Calculated properties

compound	system	theory	remark	log10 of the forward rate constant from the adsorbed state (s⁻¹) at 250 °C
SiO2 (amorphous, 4.1 surface F per nm²)	reaction HfCl4 → HfCl3* + Cl* (opening one of the surface's Si-O bonds), at a gas pressure of 10 Pa, in a 1.45 nm² simulation cell	transition-state theory on rev-vdW-DF2//r²SCAN+rVV10	this method missed its lab check on sticking probabilities; one patch of a glass that a learned potential made; the slab has a lower form; with estimated vibrations	1.3